DFT results

We ran DD-RSH-CAM on magnesium metasilicate post-perovskite and found that its calculated largest eigenvalue gap in the neighborhood of the Fermi level is 8.989 eV and its calculated energy separation between the highest filled and lowest empty states is 8.989 eV. In the lab, MgSiO3 (enstatite, Pbca) shows a band gap of 8.8 eV (300 K, normal-incidence specular reflectance). When a neutral Ba vacancy in BaTeSe2 (C2/c) (32-atom cell, from the pure elements) is calculated with DFT-HSE06 (remark: doubtful: it includes the strain energy of another functional's geometry), the E_form is 6.10 eV. We ran DFT-r2SCAN on the (10-10) surface of BaMnP2S8 (P-3) (10.0 Å film) and found that its average nearest-neighbor distance ⟨d_NN⟩ is 2.140 Å, its slab thickness between the outermost nuclei is 9.521 Å and its shortest nearest-neighbor distance is 1.939 Å. When BaAs2Te2Se6 (P-1) is calculated with DFT-HSE06, the calculated band gap is 1.26 eV. We ran DFT-PBEsol on Nb6WPt (I4/mmm) and found that its electronic DOS in a window of about ±0.2 eV centered on the Fermi energy is 0.759 states/eV per atom, its Voigt–Reuss–Hill shear modulus is 71.72 GPa, its E_Hill is 193.7 GPa, its elastic stiffness constant C11 is 320.7 GPa, its elastic stiffness constant C12 is 170.2 GPa and its elastic stiffness constant C13 is 159.8 GPa. When SmNi2Ge2 (I4/mmm) is calculated with DFT-r2SCAN, the electronic DOS in a window of about ±0.2 eV centered on the Fermi energy is 1.463 states/eV per atom, the near-E_F spin polarization is 46.16 % and the maximum spin magnetic moment on a single atom is 5.278 μB. We ran r2SCAN+D3(BJ) on a (001)-oriented surface of TaNb₂O₆ (tantalum niobium oxide) (P4₂/mnm) (17.5 Å film) and found that its electron work function is 3.16 eV. We ran WC on a (100)-oriented surface of ordered PbSe₀.₅Te₀.₅ (Pmn2₁) (11.4 Å film) and found that its valence band maximum below the vacuum level is 4.61 eV. When PdPt₂Ni₅ intermetallic (Cmmm) is calculated with EAM (force field), the Voigt–Reuss–Hill shear modulus is 56.43 GPa, the E_Hill is 154.7 GPa, the highest phonon frequency at q = 0 for the cell used in the calculation is 272.4 cm⁻¹, the energy of mixing ΔE_mix (reference states: Pt₃Ni₅ and Pd₃Ni₅, both in space group Cmmm) is 16.78 meV/atom, the ν_VRH is 0.371 and the polycrystalline longitudinal sound velocity is 4.507 km s⁻¹. When a neutral V(Pt) center in LaPtPdAl₂ intermetallic (P4/nmm) (30-atom cell) is calculated with DFT-r2SCAN, the mean outward displacement of first-shell atoms from the defect site is 0.136 Å and the largest displacement of a host atom is 0.151 Å. We ran SCAN+rVV10 on PdAg2 (I4/mmm) and found that its mean atomic volume is 16.0 Å³/atom. When V₆PdAl intermetallic (Pm3̄) is calculated with DFT-r2SCAN, the unit-cell edge length a is 4.776 Å. We ran PBEsol+DMFT on Sc₃PdGa₂ intermetallic (P4/mmm) and found that its long-time d-shell moment in the paramagnet (maximum over sites) is 0.017 μB, its max. d-shell μ_inst is 0.771 μB and its quasiparticle mass renormalisation is 1.003. We ran SevenNet-l3i5 (machine-learned potential) on Y₂Rh₂In intermetallic (Immm) and found that its Voigt–Reuss–Hill shear modulus is 26.10 GPa, its E_Hill is 72.13 GPa, its ν_VRH is 0.382, its polycrystalline longitudinal sound velocity is 4.228 km s⁻¹, its v_t (polycrystal) is 1.847 km s⁻¹ and its Θ_D (elastic) is 222.8 K. When a Cd(Cu) center in KCuTe (potassium copper telluride) (P6₃/mmc) (1 in 8) is calculated with DD-RSH-CAM, the calculated largest eigenvalue gap in the neighborhood of the Fermi level is 1.196 eV and the calculated energy separation between the highest filled and lowest empty states is 0.000 eV. When a (101̄1)-oriented surface of MnFe₆Ge₆ (manganese iron germanide) (P6/mmm) (11.3 Å film) is calculated with DFT (LDA), the electronic DOS in a window of about ±0.2 eV centered on the Fermi energy is 0.985 states/eV per atom, the near-E_F spin polarization is -43.25 % and the maximum spin magnetic moment on a single atom is 3.427 μB. We ran DFT-HSE06 on a (112̄0)-oriented surface of CoCu₃ intermetallic (P6̄m2) (3.7 Å film) (remark: doubtful: the cells may be in different spin or electronic states, so their differences needn't come from the stated change) and found that its electron work function is 4.16 eV. When JBW zeolite silicon(IV) oxide is calculated with DFT (LDA), the calculated largest eigenvalue gap in the neighborhood of the Fermi level is 5.420 eV and the calculated energy separation between the highest filled and lowest empty states is 5.420 eV. Measurements on SiO2 (phase not stated) find a band gap of 9.0 eV (300 K). When a Mg(Al) center (site 4 of 5) in ordered In₀.₃₇₅Al₀.₆₂₅N (Cm) (1 in 10) is calculated with DFT-r2SCAN (remark: doubtful), the total spin moment m_s of the cell is 0.234 μB and the maximum spin magnetic moment on a single atom is 0.104 μB. We ran MS1 on a neutral Ba-on-La antisite in BaLaAgS3 (C2/m) (36-atom cell, from the pure elements) (remark: doubtful: it includes the strain energy of another functional's geometry) and found that its E_form is 2.06 eV. We ran HISS on a neutral V(O) center (2-fold site) in AuMgSe₂O₆ (P1̄) (30-atom cell) (remark: doubtful: the average over energy may be far from the value at the Fermi level itself, and can even change the other way) and found that its electronic DOS in a window of about ±0.4 eV centered on the Fermi energy is 0.103 states/eV per atom. When the (100) surface of Ga2Sn2Bi (I4/mmm) (7.7 Å film) is calculated with TM, the electron work function is 4.01 eV. When a neutral V(Nb) center in TiNbCSn (P3̄m1) (32-atom cell, from the pure elements) is calculated with r2SCAN+SOC, the E_form is 2.58 eV. When Mg₃La₂Co₂ intermetallic (C2/m) is calculated with DFT-r2SCAN, the unit-cell edge length a is 10.13 Å, the unit-cell parameter b is 4.410 Å, the unit cell dimension c is 7.291 Å, the mass per unit volume is 4.826 g/cc, the average nearest-neighbor distance ⟨d_NN⟩ is 2.710 Å and the β (conventional cell) is 98.10 deg. We ran DFT-r2SCAN on a neutral Pt vacancy (site 3 of 3) in SrPt3 (R-3m) (36-atom cell) and found that its electronic DOS in a window of about ±0.4 eV centered on the Fermi energy is 0.547 states/eV per atom. We ran HSEsol on a (110)-oriented surface of Mn₂Fe₃Pd₃Ni₂ intermetallic (P4mm) (7.6 Å film) (remark: not the ground state) and found that its electronic DOS in a window of about ±0.2 eV centered on the Fermi energy is 0.331 states/eV per atom, its near-E_F spin polarization is -22.30 % and its maximum spin magnetic moment on a single atom is 4.542 μB. When a neutral Hg interstitial in Ag2HgSe2 (C2/m) (35-atom cell) is calculated with RS-DDH, the calculated largest eigenvalue gap in the neighborhood of the Fermi level is 0.947 eV and the calculated energy separation between the highest filled and lowest empty states is 0.947 eV. When Y substituting for Zr in ZrS3 (P21/m) (1 in 8) is calculated with r2SCAN+rVV10, the total spin moment m_s of the cell is 0.996 μB and the maximum spin magnetic moment on a single atom is 0.078 μB. We ran DFT-PBEsol on Li₄BaAs₂ (lithium barium arsenide) (R3̄m) and found that its hole effective mass m_h* harmonically averaged over directions is 0.378 m_0, its Voigt–Reuss–Hill shear modulus is 29.92 GPa, its E_Hill is 70.90 GPa, its elastic stiffness constant C11 is 86.35 GPa and its elastic stiffness constant C12 is 15.73 GPa. When Rh₂Pd intermetallic (P3̄m1) is calculated with DFT-HSE06, the electronic DOS in a window of about ±0.4 eV centered on the Fermi energy is 1.075 states/eV per atom. We ran DFT-r2SCAN on a F(O) center (next to 1 Hf and 2 Ti) in Ti₂HfGeO₈ (Immm) (1 in 32) and found that its substitutional energy is -0.45 eV. We ran B3LYP on a neutral Vac(Mo) center (site 1 of 2) in Mo₃VTe₈ (molybdenum vanadium telluride) (P6̄m2) (36-atom cell) (remark: doubtful: the moment doesn't fit the electron count, so bands are partly filled on this k-mesh) and found that its calculated energy separation between the highest filled and lowest empty states is 0.000 eV, its total spin moment m_s of the cell is 2 μB and its maximum spin magnetic moment on a single atom is 1.372 μB.